r2SCAN meta-GGA gives β-Ga2O3 (C2/m) with In on 2.5% of the Ga sites (9.5×10²⁰ cm⁻³) (periodic array of neutral dopants, site beside 6 O, at the undoped r2SCAN lattice) (remark: not checked against measurements) a mean lattice strain Δa/a on cell relaxation of 0.269 %, a lattice strain along a if the cell were freed of 0.304 %, a lattice strain along b if the cell were freed of 0.320 %, a lattice strain normal to a and b if the cell were freed of 0.184 %, a linear lattice dilation per unit dopant density of 2.83 Å^3 and a calculated E_g(strained) − E_g(unstrained) for the dopant-induced lattice strain alone of -0.063 eV.
r2SCAN meta-GGA gives F-43m 3C-SiC with 0.926% Ga occupancy of the Si site (4.5×10²⁰ cm⁻³) (periodic array of neutral dopants, at the undoped r2SCAN lattice) (remark: not checked against measurements) a mean lattice strain Δa/a on cell relaxation of 0.064 %, a linear lattice dilation per unit dopant density of 1.43 Å^3 and a calculated E_g(strained) − E_g(unstrained) for the dopant-induced lattice strain alone of 0.001 eV.
r2SCAN meta-GGA predicts that heavily nitrogen-doped Si₃Ge (P-4m2) with 12.5% germanium-site substitution (1.5×10²¹ cm⁻³) (ordered alloy, periodic array of neutral dopants, at the undoped r2SCAN lattice, site symmetry m) (remark: not checked against measurements; another form is close in energy, and other methods may prefer it) has a mean lattice strain Δa/a on cell relaxation of -1.025 %, an eigenstrain along the c axis of -0.954 %, a relative change in lattice parameter perpendicular to c at zero stress of -1.060 %, a linear lattice dilation per unit dopant density of -6.80 Å^3 and a calculated E_g(strained) − E_g(unstrained) for the dopant-induced lattice strain alone of -0.074 eV.
r2SCAN+rVV10 gives 2H-WS₂:V (P63/mmc, [V] = 3.7×10²⁰ cm⁻³, 2% of W sites) (bulk layered crystal, periodic array of neutral dopants, at the undoped r2SCAN+rVV10 lattice) (remark: not checked against measurements) a mean lattice strain Δa/a on cell relaxation of -0.123 %, an eigenstrain along the c axis of -0.484 %, a relative change in lattice parameter perpendicular to c at zero stress of 0.058 %, a linear lattice dilation per unit dopant density of -3.34 Å^3 and a calculated E_g(strained) − E_g(unstrained) for the dopant-induced lattice strain alone of -0.026 eV.